* HfLiGa in P-6m2: AM05 near-Fermi-level density of states (DOS, window half-width ≈ 0.4 eV) 0.589 states/eV per atom
* Li4Sr in P63/mmc, -1.2% uniaxial strain along [0001]: WC near-Fermi-level density of states (DOS, window half-width ≈ 0.4 eV) 0.614 states/eV per atom
* ReWMoO9 in P2/m: revTPSS near-Fermi-level density of states (DOS, window half-width ≈ 0.4 eV) 0.122 states/eV per atom
* Ag$_5$InPO$_6$ in P312: DFT (PBEsol) near-Fermi-level density of states (DOS, window half-width ≈ 0.4 eV) 0.158 states/eV per atom
* Fe4O3F5 in Amm2: r2SCAN meta-GGA (remark: doubtful) near-Fermi-level density of states (DOS, window half-width ≈ 0.4 eV) 0.284 states/eV per atom, spin polarization ratio near the Fermi energy 9.72 %
* YAl3B2N6 in P3m1: r2SCAN meta-GGA near-Fermi-level density of states (DOS, window half-width ≈ 0.4 eV) 0.380 states/eV per atom
* SrLa2Sn3O9 in P-3m1, at 5 GPa: DFT (PBEsol) near-Fermi-level density of states (DOS, window half-width ≈ 0.4 eV) 0.449 states/eV per atom
* NbSiC$_2$ in P3m1, ε_[11-20] = -2%, uniaxial: DFT (PBEsol) near-Fermi-level density of states (DOS, window half-width ≈ 0.4 eV) 0.255 states/eV per atom, energy difference ΔE with respect to the unstrained lattice 4.603 meV atom⁻¹, σ (uniaxial, tension positive) -5.492 GPa
* CoAs$_2$ in Pa-3: r2SCAN meta-GGA near-Fermi-level density of states (DOS, window half-width ≈ 0.4 eV) 0.793 states/eV per atom, relative energy E$_{rel}$ (reference: P21/c structure) 211.1 meV atom⁻¹
* Ti$_7$C$_3$N$_4$ in R3m, (11-20) in-plane biaxial strain of +1.5%, no out-of-plane cell relaxation: DFT (PBEsol) near-Fermi-level density of states (DOS, window half-width ≈ 0.4 eV) 0.325 states/eV per atom, energy difference ΔE with respect to the unstrained lattice 8.988 meV atom⁻¹, average of the two in-plane principal stresses (tension taken as positive) 9.744 GPa
* Sn$_4$S$_5$Te$_3$ in Cm, (100) biaxial strain, ε = +3%: PBE+D3(BJ) near-Fermi-level density of states (DOS, window half-width ≈ 0.4 eV) 0.240 states/eV per atom, energy difference ΔE with respect to the unstrained lattice 14.12 meV atom⁻¹, average of the two in-plane principal stresses (tension taken as positive) 2.761 GPa
* Ag$_2$CuSn in P3m1: revPBE+SOC (remark: doubtful) near-Fermi-level density of states (DOS, window half-width ≈ 0.4 eV) 0.361 states/eV per atom
* TiVSi in R3m, at 3 GPa: DFT-LDA near-Fermi-level density of states (DOS, window half-width ≈ 0.4 eV) 0.938 states/eV per atom
* CaMg$_{14}$Nb in P-6m2, (0001) biaxial strain, ε = +1.6%: r2SCAN+D3(BJ) near-Fermi-level density of states (DOS, window half-width ≈ 0.4 eV) 0.561 states/eV per atom, energy difference ΔE with respect to the unstrained lattice 3.621 meV atom⁻¹, average of the two in-plane principal stresses (tension taken as positive) 1.540 GPa
* TlCd in P4/mmm: DFT (PBE) near-Fermi-level density of states (DOS, window half-width ≈ 0.4 eV) 0.420 states/eV per atom
* SnSi$_7$C$_4$ in P3m1: r2SCAN meta-GGA near-Fermi-level density of states (DOS, window half-width ≈ 0.4 eV) 0.190 states/eV per atom